{"compound": "otherwise H-covered Si(001)-2×1", "system": "reaction Si3H8(g) → Si2H5* + SiH3* (dissociative adsorption) at the two atoms of one dimer (bare Si and bare Si), 2.36 nm² cell", "method": "transition-state theory on HSE06-D3(BJ)//r2SCAN+rVV10", "remark": "r2SCAN+rVV10 missed its lab check on barriers; a lower path may exist", "log10 of the rate coefficient in s⁻¹ for crossing the barrier out of the adsorbed state at 800 °C": 9.9, "log10 of the rate coefficient in s⁻¹ for crossing the barrier out of the adsorbed state at 1000 °C": 10.4}